At the DFT-r2SCAN level, Hf₃O(0001) surface (space group R3̄c) shows a work function φ of 4.29 eV.
At the r2SCAN+rVV10 level, Sc₄AsS₂(130) surface (space group Cmcm) shows a work function φ of 3.19 eV.
At the DFT-r2SCAN level, Ti₃V(011) surface (space group Immm) shows a work function φ of 3.44 eV.
According to DFT-r2SCAN, Ta₂Cr₂C₃(101) surface (space group C2/m) has a work function φ of 3.76 eV.
At the r2SCAN+rVV10 level, Ta₄Ru(210) surface (space group I4/m) shows a work function φ of 4.56 eV.
According to r2SCAN+rVV10, BaPd₃Cu₂(112̄1) surface (space group P6/mmm) has a work function φ of 3.81 eV.
At the DFT-r2SCAN level, HfZr₂N₂(201̄) surface (space group C2/m) shows a work function φ of 2.99 eV.
At the DFT-r2SCAN level, rutile tantalum dioxide(111) surface (space group P4₂/mnm) shows a work function φ of 3.53 eV.
At the DFT-r2SCAN level, Li₃LaPd₂(101̄2) surface (space group P6/mmm) shows a work function φ of 2.99 eV.
According to DFT-r2SCAN, Ba₃ZrRu₂O₉(101̄0) surface (space group P6₃/mmc) has a work function φ of 3.49 eV.
According to r2SCAN+rVV10, ordered Cs₀.₇₅K₀.₂₅(303̄1) surface (space group P6₃/mmc) has a work function φ of 2.09 eV.
At the DFT-r2SCAN level, LaPt₂B(101̄1) surface (space group P6₂22) shows a work function φ of 2.60 eV.